* V$_2$W$_3$O$_{14}$ (space group P1, triclinic), scheme: MBD-FI, parts: layers: HSE06 without dispersion (on r²SCAN+D4's structures) exfoliation energy in HSE06 without a dispersion term 5.0 meV/Å²
* portlandite calcium hydroxide, scheme: MBD-FI, parts: layers: HSE06 without dispersion (on r²SCAN+rVV10's structures) exfoliation energy in HSE06 without a dispersion term 7.4 meV/Å²
* CoHPO$_3$·H$_2$O (space group Ama2, orthorhombic), scheme: MBD-FI, parts: layers: HSE06 without dispersion (on r²SCAN+U+rVV10's structures) exfoliation energy in HSE06 without a dispersion term -3.4 meV/Å²
* HgCo$_3$Si$_4$O$_{11}$Cl$_2$ (space group Cm, monoclinic), scheme: MBD-FI, parts: layers: HSE06 without dispersion (on r²SCAN+U+rVV10's structures) exfoliation energy in HSE06 without a dispersion term -3.5 meV/Å²
* GaGe2Si15Te2 (space group Cmc21), scheme: MBD-FI, parts: layers: HSE06 without dispersion (on r²SCAN+D4's structures) exfoliation energy in HSE06 without a dispersion term 0.2 meV/Å²
* TiVSe4 (space group P2/m), scheme: MBD-FI, parts: layers: HSE06 without dispersion (on r²SCAN+rVV10's structures) exfoliation energy in HSE06 without a dispersion term -2.0 meV/Å²